First-principles data

| Compound | Space group | System | Theory | Remark | Result |
|---|---|---|---|---|---|
| (110) surface of tantalum carrying 3.3 Cl per nm² on the terrace | - | etch step *TaOCl + *Cl → TaOCl2(g) (the Ta is an adatom, and takes Cl from the terrace), lateral cell area of 1.23 nm² | r2SCAN+rVV10 | not checked against measurements | reaction energy excluding product desorption 0.67 eV; reaction energy to the adsorbed product in its most stable configuration found 0.59 eV |
| clean Al(111) surface | - | surface Al atom (bonded to 9 Al, and to Si of the adsorbate; 0.1 Å above the adsorbate-free surface's top heavy atom; one of 2 alike) beside the adsorbed product of the step SiH3* → SiH2* + H* (earlier: SiH4 dissociates at its bond to H), surface coverage 0.91 nm⁻² | r2SCAN ΔSCF on r2SCAN+rVV10 geometries | its lab check passed, but had no case like this; the product may have lower forms | Al 2p3/2 binding energy (referenced to the Fermi level, calibrated to one measured line) 72.53 eV; Al 2p3/2 binding energy shift relative to the substrate peak -0.12 eV; initial-state Al 2p3/2 chemical shift referenced to the substrate signal -0.15 eV; Al 2p3/2 XPS shift due to final-state effects, measured from the substrate's own peak 0.03 eV |
| a-SiO2 terminated by OH at an areal density of 4.1 nm⁻² | - | band of the bend of OH bonded to Hf and Si (the lower in wavenumber of 2 such; one mode per cell) at the reacting site after the step (O)2HfCl2* + H2O → (O)2HfCl(OH)* + HCl (earlier: HfCl4 binds at O-H and loses Cl as HCl, then the grafted group loses Cl as HCl to another O-H), lateral cell size 1.5 nm² | GGA-PBEsol | not checked against measurements; one small patch, and a learned potential made the glass; the product may have lower forms; less sure, as it couples to atoms that were held; rough, from few k-points | in-plane IR intensity per cell (x + y) 42 km/mol |
| indium zinc oxide (amorphous, 5 In per 1 Zn) | - | O atom (bonded to 3 In; 3.09 Å from the defect) at interstitial H (charge -1; as H on metal; nearest metals In at 1.9 Å, In at 1.9 Å, In at 2.3 Å, In at 3.0 Å and Zn at 3.6 Å) | LAK on r2SCAN geometries | such values missed their lab check; a learned potential made the glass; usually not the lowest form at this charge | C_Q(¹⁷O) 5.36 MHz |
| MgO | Fm-3m, no. 225 | Na at the Mg position (Na_Mg), charge -1, atom: Mg with 6 O at 2.00 to 2.11 Å, 4.2 Å from the defect | HSE06 ΔSCF on r2SCAN geometries | such values missed their lab check, which had only other elements; the frozen core may make Mg's shifts 10 to 20% too large | Mg 2p core-level shift relative to the perfect crystal -0.54 eV |
| V_O+N near the a-Al2O3/ZnO(11-20) interface | - | distance from interface 1 into the amorphous Al2O3: 0.5 Å | HISS | one site in one model; a lower structure may be missing; the defect moves or rebonds away from this site; includes a wider rearrangement of the stack; not checked against measurements | energy released on binding a free N atom when E_F lies at the top of the ZnO valence band 4.05 eV |
| cassiterite (SnO2) | - | Cd at the Sn position (Cd_Sn), charge -1, spin 1/2, about C2h symmetry, nucleus: Sn with 6 O at 2.01 to 2.08 Å, 3.63 Å from the atom with the most spin, mean of 4 alike | PBEsol on HSE06 geometries | the isotropic part lacks core polarization | ¹¹⁹Sn isotropic hyperfine parameter 26.8 MHz; anisotropic part (A∥ − a)/2 of the ¹¹⁹Sn hyperfine interaction -1.70 MHz |
| 4H-SiC | P63mc | Mg on Si's site next to interstitial C, on the quasi-cubic site of Si, net spin 1 μB at charge +1 and 0 μB at charge 0, in a metastable form at charge 0 | HISS + one-dimensional multiphonon theory with HSE06 coupling | it has rearranged away from the named sites; such values missed their lab check badly, and real capture can be far faster | direct MPE hole capture cross section at room temperature (initial charge 0) 1.3e-16 cm² |
| clean m-HfO2(001) | - | surface Hf atom (bonded to 6 O, and to Cl of the adsorbate; 1.2 Å below the adsorbate-free surface's top heavy atom) beside reacted SiCl4 (split into Cl3Si (on Hf and O) and Cl (on Hf)), surface coverage 0.95 nm⁻² | PBEsol ΔSCF on r2SCAN+rVV10 geometries | its lab check passed, but had no case like this; the surface is metastable, as it has a lower form; includes a rearrangement of the slab; its calibration, in a metal, may not carry over; other products may be lower; less sure for a transition metal in a compound | Hf 4f7/2 BE (vs. E_vac of the adsorbate-free surface, one-point calibration to experiment) 22.15 eV |
| In-Ga-Zn oxide (amorphous, 1:2:1 metal atomic ratio) | - | Ga atom (bonded to 4 O at 1.80 to 1.85 Å), defect-free quenched configuration #5 | LAK on r2SCAN geometries | such values missed their lab check; a learned potential made the glass; the sign means little, as η is near 1 | C_Q(⁷¹Ga) 6.4 MHz |
| aqueous equilibrium [Ce(C6H4O2)2(H2O)4]⁻ ⇌ [Ce(C6H4O2)2(OH)(H2O)]²⁻ + 2 H2O + H⁺ | - | ligand, in any protonation state: catecholate | PBE0-D3(BJ)/SMD//B3LYP-D4 with no outer waters and a literature proton hydration energy | the same calculation in ωB97M-V/SMD missed its lab check; the method's mean absolute error on like measurements is 4.1 log units | −log K_a at 25 °C 12.8 |
| SiH2Cl adsorbed on the Si-terminated (110) face of Mo3Si after preadsorption of 3.0 CO species per nm² | - | simulation cell of 1.35 nm² in the surface plane | optB88-vdW//rev-vdW-DF2 | the same calculation in rev-vdW-DF2 missed its lab check on clean surfaces | ΔE_form with SiH4, HCl and H2 gases as the energy reference -1.94 eV; change in adsorption energy relative to the clean surface (positive = weaker binding) -0.01 eV |